DFT results

triclinic ZnGa2Te3S [P1]; r²SCAN+rVV10 shifted to the HSE06 gap; refractive index at long wavelengths: 2.85; electronic permittivity: 8.15; refractive index at 589 nm: 3.29; birefringence at long wavelengths: 0.105; birefringence at 589 nm: 0.321; onset of direct absorption at 1 per μm: 2.17 eV
tetragonal Ca2Ir4ZnGa3 [P-4m2]; r2SCAN meta-GGA; formation energy: -0.59 eV/atom
Ag2CuAlO4 [P2/m]; r2SCAN meta-GGA; electron density of states mass: 1.4 m_e; effective density of conduction states at 300 K: 4.1e+19 per cm³; distance to the next conduction band of its spin: 0.67 eV; hole mass: 1.4 m_e; hole density of states mass: 2.5 m_e; effective density of valence states at 300 K: 9.8e+19 per cm³
LaAcS4 [Cm]; r²SCAN+rVV10; electron effective mass: 0.65 m_e
GaCrSbO6 [P42nm]; r²SCAN+U; electrons per atom (filled shells, Ga 4s): 0.5; band centre from the valence band top (filled shells, Ga 4s): -6.26 eV; electrons per atom (filled shells, Ga 4p): 0.7; band centre from the valence band top (filled shells, Ga 4p): -4.24 eV; electrons per atom (filled shells, Cr 3d): 3.9; band centre from the valence band top (filled shells, Cr 3d): -2.96 eV
triclinic C30H22N2 [P-1]; r²SCAN+rVV10; electron effective mass: 6.10 m_e
orthorhombic Cs2KPuBr5 [Cmc2_1]; r²SCAN+U; magnetic moment: 0.67 μB/atom
monoclinic Nb2W3Mo6 [C2/m]; r2SCAN meta-GGA; computed band gap: 0.00 eV
orthorhombic SrLaAuTe2Se [Cmcm]; r²SCAN+rVV10; elastic constant (C11): 84.5 GPa; elastic constant (C12): 34.2 GPa; elastic constant (C13): 23.7 GPa; elastic constant (C22): 69.9 GPa; elastic constant (C23): 33.2 GPa; elastic constant (C33): 82.8 GPa
monoclinic RbTl2PaSe4 [P2/m]; r²SCAN shifted to the HSE06 gap + SOC; refractive index at long wavelengths: 2.66; electronic permittivity: 7.06; refractive index at 589 nm: 2.99; birefringence at long wavelengths: 0.338; birefringence at 589 nm: 0.496; onset of direct absorption at 1 per μm: 1.79 eV
Sc2NiZn [P4/mmm]; r2SCAN meta-GGA; volume: 17.0 Å³/atom
orthorhombic La2Rh2PdSi3 [Amm2]; r2SCAN meta-GGA; volume: 19.1 Å³/atom
monoclinic NiPtBi6 [C2/m]; r²SCAN+rVV10; formation energy: -0.07 eV/atom
Cs3RhF7 [P4/mbm]; HSE06 hybrid DFT; sizes of the largest moments within atomic spheres (Rh): 0.62 μB
Ta3NbV8 [P3m1]; r2SCAN meta-GGA; mean Bader charge (Ta): 0.19 e; mean Bader charge (Nb): 0.45 e; mean Bader charge (V): -0.13 e
triclinic NaAuF5 [P-1]; r²SCAN shifted to the HSE06 gap; onset of direct absorption at 1 per μm: 3.71 eV; computed onset above band gap: 0.07 eV; onset of direct absorption at 10 per μm: 4.49 eV; direct absorption at 589 nm: 0.00 per μm; efficiency of an ideal solar cell 0.5 μm thick by direct absorption: 0.5 %
rhombohedral MnFeTi(PO4)3 [R3c]; r²SCAN+U; elastic constant (C11): 244 GPa; elastic constant (C12): 111 GPa; elastic constant (C13): 91.4 GPa; elastic constant (C33): 209 GPa; elastic constant (C44): 53.4 GPa; elastic constant (C14): -2.0 GPa
Ba2Ag5Al5 [Amm2]; r2SCAN meta-GGA; reflectance (450 nm): 57 %; reflectance (550 nm): 56 %; reflectance (633 nm): 59 %; reflectance (650 nm): 59 %
V14WFe [Cmmm]; r2SCAN meta-GGA; electrons per atom (filled shells, V 3d): 4.0; band centre from the Fermi level (filled shells, V 3d): -1.42 eV; electrons per atom (filled shells, W 5d): 5.2; band centre from the Fermi level (filled shells, W 5d): -2.29 eV; electrons per atom (filled shells, Fe 3d): 6.8; band centre from the Fermi level (filled shells, Fe 3d): -2.20 eV
rhombohedral CrSn3Se6 [R3]; r²SCAN+rVV10; plasma frequency: 0.82 eV; rms Fermi velocity: 1.42 ×10⁵ m/s; resistivity times mean free path: 116 ×10⁻¹⁶ Ω m²; lowest plasma frequency: 0.79 eV; highest plasma frequency: 0.88 eV; resistivity times mean free path along best axis: 112 ×10⁻¹⁶ Ω m²
BaCaMg2Ga2 [P-3m1]; r2SCAN meta-GGA; shear modulus: 24.2 GPa; Young's modulus: 58.9 GPa; Poisson ratio: 0.21; density: 3.59 g/cm³; hydrostatic bulk modulus: 33.8 GPa; universal anisotropy index: 0.41
tetragonal FeIr8 [I4/mmm]; r2SCAN meta-GGA; interband ε2 (3 eV): 19; interband ε2 (5 eV): 7.8
trigonal Cs3RbCa2F9 [P-3m1]; r2SCAN meta-GGA; volume: 20.9 Å³/atom
orthorhombic Y6CoTe2 [Amm2]; r²SCAN+rVV10; bulk modulus: 59 GPa